Crystal  Symmetry  Case  Theory  Remark  Result
Ca3Al2Se6 (calcium aluminum selenide)  #146  -  rSCAN  doubtful: it includes the strain energy of another functional's geometry  formation energy per atom -1.6 eV atom⁻¹
B3PAsSb  P3m1  +1.6% uniaxial strain along [0001], other dimensions held  sX-LDA  -  computed Eg^dir 1.900 eV
Hf2RuRh intermetallic  #225  -  r²SCAN+D3(BJ)+SOC  -  volume 17 Å3/atom
Na2Te5  C2/m  -  r2SCAN  -  softest optical mode frequency at q = 0 (negative if unstable) -30.41 1/cm
SrSn2S3  P-3m1  on the lattice of CaSn2S3  r2SCAN  -  average nearest-neighbor distance 2.893 Å; average Sr-site bond length (6 nearest neighbors) 2.934 Å
Ag2ZnPbS4  I-4  -0.5% biaxial strain in the (001) plane  r²SCAN50  -  computed electronic band gap 3.1 eV
Ag4CuIn  P3m1  -  r2SCAN  -  K0 94 GPa
LuSb2O4Cl  #123  -  SCAN+rVV10  -  directionally averaged hole effective mass (harmonic mean) 0.777 m₀
Hf2Mn3Ga intermetallic  #166  -0.5% biaxial strain in the (0001) plane  PBEsol  -  computed electronic band gap 0.0 eV
Mo2TiCN2  #156  -  HSE06  -  spin polarization near the Fermi level -57.35 %; maximum atom-resolved spin moment 0.302 μB
Sc4HfTiIn6  I4/mmm  +2.25% biaxial strain in the (001) plane, other dimensions held  PET-OMat-S (machine-learned potential)  without LO-TO splitting  highest-frequency Γ mode without LO–TO splitting 218 1/cm
MgCa2AsClI2  #6  -  PBEsol+U  doubtful  directionally averaged hole effective mass (harmonic mean) 1.008 m₀
Bi2SSeTe  #11  -  vdW-DF2  -  formation energy per atom -0.3 eV atom⁻¹
GeGa2O4  #40  -  PBEsol  -  formation energy per atom -1.6 eV atom⁻¹
HgSnS2 (mercury tin sulfide)  #186  -  TASK  -  computed Eg^dir 1.840 eV
Ga3InSb3As  #25  -  HSE06  -  computed electronic band gap 0.2 eV